{"formula": "trigonal ordered W0.5Mo0.5N", "sg": "P3m1, No. 156", "xc": "PBEsol", "lattice parameter a [Å]": 2.906, "lattice parameter c [Å]": 6.321, "crystallographic density D_x [g/cc]": 11.06, "mean nearest-neighbour (NN) spacing [Å]": 1.980, "minimum distance between any two atoms [Å]": 1.974}
{"formula": "brookite TiO2", "sg": "Pbca, No. 61", "xc": "PBEsol", "lattice parameter a [Å]": 5.129, "cell length b [Å]": 9.185, "lattice parameter c [Å]": 5.448, "crystallographic density D_x [g/cc]": 4.133, "mean nearest-neighbour (NN) spacing [Å]": 1.882, "minimum distance between any two atoms [Å]": 1.864, "measured": "a = 9.19 Å (oP24, on the paper's own axes), density = 4.14 g/cm³ (brookite)"}
{"formula": "rhombohedral PbMgSSe", "sg": "R3m, No. 160", "xc": "PBEsol", "lattice parameter a [Å]": 3.983, "lattice parameter c [Å]": 19.98, "crystallographic density D_x [g/cc]": 6.214, "mean nearest-neighbour (NN) spacing [Å]": 2.760, "minimum distance between any two atoms [Å]": 2.645}
{"formula": "tetragonal HgInAlTe4", "sg": "I-4, No. 82", "xc": "PBEsol", "lattice parameter a [Å]": 6.128, "lattice parameter c [Å]": 12.25}